According to DFT (r2SCAN), Ca3Rh3Zn8 in Immm has a colour CIELAB (L*) of 84, a colour CIELAB (a*) of 0.00, a colour CIELAB (b*) of 3 and a colour CIELAB (C*) of 3.
At the r2SCAN + spin-orbit coupling level, orthorhombic Rb₂PtSb₂ in Cmcm, No. 63 shows a r2SCAN gap with the coupling of 0.77 eV.
At the DFT (r2SCAN) level, rhombohedral Sr₂Au₆Ga₃ in R-3c, No. 167 shows a shear modulus of 26.9 GPa, a Young's modulus of 73.2 GPa, a Poisson ratio of 0.36, a density of 11.4 g/cm³, a hydrostatic bulk modulus of 89.5 GPa and a universal anisotropy index of 0.46.
At the r2SCAN+rVV10 level, monoclinic SnBiAs in C2/m, No. 12 shows a resistivity times mean free path along worst axis of 21.5 ×10⁻¹⁶ Ω m².
According to r2SCAN+U, monoclinic RbCuCl₃ (rubidium copper trichloride) in C2/c, No. 15 has a formation energy of -1.37 eV/atom.
According to r2SCAN+U, monoclinic Sr₂MnSn₂O₈ in C2/m, No. 12 has an elastic constant (C11) of 171 GPa, an elastic constant (C12) of 67.1 GPa, an elastic constant (C13) of 74.1 GPa, an elastic constant (C22) of 230 GPa, an elastic constant (C23) of 103 GPa and an elastic constant (C33) of 176 GPa.
At the DFT (r2SCAN) level, CsRb4K3F8 in R-3m shows an electron density of states mass of 0.50 m_e, an effective density of conduction states at 300 K of 8.8e+18 per cm³, a distance to the next conduction band of 0.99 eV, a hole mass of 3.0 m_e, a hole density of states mass of 17 m_e and an effective density of valence states at 300 K of 1.8e+21 per cm³.
At the DFT (r2SCAN) level, rhombohedral ScPd₄Al₃ in R-3m, No. 166 shows an elastic constant (C11) of 231 GPa, an elastic constant (C12) of 123 GPa, an elastic constant (C13) of 111 GPa, an elastic constant (C33) of 200 GPa, an elastic constant (C44) of 44.5 GPa and an elastic constant (C14) of -23.3 GPa.